At the PBEsol level, Ni5AuZn6 (Pmmm) (+3% biaxial strain in the (100) plane) shows an electronic density of states near the Fermi level (within about 0.4 eV) of 0.397 states/eV per atom, a ΔE vs. the undeformed cell of 7.287 meV atom⁻¹ and a mean in-plane stress σ_∥ (positive = tensile) of 2.673 GPa.

According to r2SCAN, Hf5ZrN6 (P2/m) (+1% uniaxial strain along [010], other dimensions held) has an electronic density of states near the Fermi level (within about 0.4 eV) of 0.295 states/eV per atom, a ΔE vs. the undeformed cell of 1.590 meV atom⁻¹ and a longitudinal stress in uniaxial tension (+) or compression (−) of 4.698 GPa.